{"formula": "Ta at the Σ9 symmetric tilt GB in fcc Ir with boundary plane (114) and tilt axis [1-10]", "case": "substituted for Ir, areal solute concentration 3.19 atoms/nm²", "xc": "PBEsol + SOC + Landauer transport", "remark": "the same calculation in r2SCAN missed its lab check on pure metals' clean boundaries; a lower structure may exist; may not be converged", "specific resistance added to the clean boundary's [fΩ m²]": 0.162, "specific resistance [fΩ m²]": 0.746, "mean electron reflection probability [%]": 59.2, "Landauer conductance per area [×10¹⁵ S/m²]": 0.7938}
{"formula": "Ru substituting for Al at the Σ5 (310)[001] symmetric tilt grain boundary in θ-CuAl2", "case": "solute concentration per unit boundary area: 1.1 nm⁻²", "xc": "LAK + Landauer transport", "remark": "the same calculation in r2SCAN missed its lab check on pure metals' clean boundaries; may include another fault beside the boundary; may not be converged", "specific resistance added to the clean boundary's [fΩ m²]": 0.229, "specific resistance [fΩ m²]": 0.753, "mean electron reflection probability [%]": 40.7, "Landauer conductance per area [×10¹⁵ S/m²]": 0.5398}
{"formula": "Cl at a (11-23)[1-100] STGB in hcp Ru", "case": "substituted for Ru, areal solute concentration 3.63 atoms/nm²", "xc": "PBEsol + Landauer transport", "remark": "the same calculation in r2SCAN missed its lab check on pure metals' clean boundaries; the solute changed the boundary's structure; may not be converged", "specific resistance added to the clean boundary's [fΩ m²]": 0.152, "specific resistance [fΩ m²]": 0.799, "mean electron reflection probability [%]": 58.1, "Landauer conductance per area [×10¹⁵ S/m²]": 0.7265}
{"formula": "Co_Ni at the Σ7 (321)[-111] STGB in CsCl-type NiAl", "case": "solute concentration per unit boundary area: 1.09 nm⁻²", "xc": "LDA + Landauer transport", "remark": "the same calculation in r2SCAN missed its lab check on pure metals' clean boundaries; what a magnetic solute adds depends strongly on the functional; the functionals differ on the solute's moment; may not be converged; its magnetic state is unsure", "specific resistance added to the clean boundary's [fΩ m²]": 0.061, "specific resistance [fΩ m²]": 0.755, "mean electron reflection probability [%]": 44.2, "Landauer conductance per area [×10¹⁵ S/m²]": 0.5858}
{"formula": "Mg at the grain boundary of a Σ7 (321)[-111] symmetric tilt bicrystal of fcc Rh", "case": "substituted for Rh, areal solute concentration 3.7 atoms/nm²", "xc": "LAK + Landauer transport", "remark": "the same calculation in r2SCAN missed its lab check on pure metals' clean boundaries; the solute changed the boundary's structure; may not be converged", "specific resistance added to the clean boundary's [fΩ m²]": 0.156, "specific resistance [fΩ m²]": 0.650, "mean electron reflection probability [%]": 60.2, "Landauer conductance per area [×10¹⁵ S/m²]": 0.9258}
{"formula": "S at the Σ5 symmetric tilt GB in bcc W with boundary plane (310) and tilt axis [001]", "case": "interstitial, 1.26 solute atoms/nm²", "xc": "PBEsol + SOC + Landauer transport", "remark": "the same calculation in r2SCAN missed its lab check on pure metals' clean boundaries; may not be converged", "specific resistance added to the clean boundary's [fΩ m²]": 0.070, "specific resistance [fΩ m²]": 1.31, "mean electron reflection probability [%]": 51.5, "Landauer conductance per area [×10¹⁵ S/m²]": 0.3915}
{"formula": "Ta substituting for Al at the Σ3 (111)[1-10] symmetric tilt grain boundary in CsCl-type RuAl", "case": "solute concentration per unit boundary area: 6.49 nm⁻²", "xc": "LAK + Landauer transport", "remark": "the same calculation in r2SCAN missed its lab check on pure metals' clean boundaries; the solute hardly binds there; the solute's site lies off the boundary plane; may not be converged", "specific resistance added to the clean boundary's [fΩ m²]": 0.71, "specific resistance [fΩ m²]": 2.24, "mean electron reflection probability [%]": 75.7, "Landauer conductance per area [×10¹⁵ S/m²]": 0.3383}
{"formula": "substitutional Mo on Al sites at the Σ5 (310)[001] STGB in L1₂ Al3Sc", "case": "solute concentration per unit boundary area: 1.89 nm⁻²", "xc": "r2SCAN + Landauer transport", "remark": "this method missed its lab check on pure metals' clean boundaries; may not be converged", "specific resistance added to the clean boundary's [fΩ m²]": -0.020, "specific resistance [fΩ m²]": 1.77, "mean electron reflection probability [%]": 50.7, "Landauer conductance per area [×10¹⁵ S/m²]": 0.2855}